{"formula": "TiPd₁₂Sn₃", "sg": "P4/mmm, no. 123", "case": "Ga at the Sn position (site 2 of 2), 1 in every 6 substituted", "xc": "r2SCAN+D3(BJ)+SOC", "density of states within about 0.4 eV of the Fermi level [states/eV per atom]": 0.339}
{"formula": "Ga₃Al₂P₃Sb₂", "sg": "R3m, no. 160", "case": "Ge at the Al position (next to 4 P), x_Ge = 12.5%", "xc": "GGA-PBEsol", "density of states within about 0.4 eV of the Fermi level [states/eV per atom]": 0.107}
{"formula": "A15 Mo₃Ge", "xc": "LDA", "density of states within about 0.4 eV of the Fermi level [states/eV per atom]": 0.522}
{"formula": "MnFe₆Ge", "sg": "P6̄m2, no. 187", "case": "neutral O interstitial, 24 atoms/cell", "xc": "GGA-PBEsol", "remark": "doubtful", "density of states within about 0.4 eV of the Fermi level [states/eV per atom]": 1.080, "spin polarisation near the Fermi level [%]": -8.79, "net spin moment of the cell [μB]": 17.83, "largest spin moment on one atom [μB]": 2.018}
{"formula": "Ta3VMn2Os2", "sg": "I4mm", "xc": "MS-PBEl", "density of states within about 0.4 eV of the Fermi level [states/eV per atom]": 0.746}
{"formula": "Hf2Zr2NbN5", "sg": "I4mm", "xc": "HSE12s", "density of states within about 0.4 eV of the Fermi level [states/eV per atom]": 0.249}
{"formula": "Sc₂VRh₅B₂", "sg": "P4/mbm, no. 127", "case": "neutral Rh antisite on the vanadium site, 40 atoms/cell", "xc": "r²SCAN", "density of states within about 0.4 eV of the Fermi level [states/eV per atom]": 0.500, "spin polarisation near the Fermi level [%]": 19.06, "net spin moment of the cell [μB]": 3.919, "largest spin moment on one atom [μB]": 1.489}
{"formula": "TiCr2", "sg": "Fd-3m", "case": "V substituting for Ti, 1 in 8", "xc": "r²SCAN", "density of states within about 0.4 eV of the Fermi level [states/eV per atom]": 0.573}